Computed values

compound, symmetry, theory, net moment [μB/atom]
Sc2LiF7, I-4m2, r2SCAN meta-GGA, 0.00